Calculated properties

UIrB₃ (space group P6₃/mmc) | DFT (r2SCAN) | plasma frequency 3.02 eV | rms Fermi velocity 2.70 ×10⁵ m/s | resistivity times mean free path 17.6 ×10⁻¹⁶ Ω m² | lowest plasma frequency 2.85 eV | highest plasma frequency 3.11 eV | resistivity times mean free path along best axis 17.0 ×10⁻¹⁶ Ω m²
CdNi₂F₆ (space group P4₂/mnm) | r2SCAN+U | energy above hull 31 meV/atom | density 5.11 g/cm³
La₂Cu₃Zn (space group Fmmm) | DFT (r2SCAN) | electrons per atom (filled shells, La 5d) 2.5 | band centre from the Fermi level (filled shells, La 5d) -2.16 eV | electrons per atom (filled shells, La 4f) 0.2 | band centre from the Fermi level (filled shells, La 4f) -1.66 eV | electrons per atom (filled shells, Cu 3d) 9.7 | band centre from the Fermi level (filled shells, Cu 3d) -3.20 eV
Cs2CrU2S6 (space group C2/m) | hybrid DFT (HSE06) | theoretical band gap 1.48 eV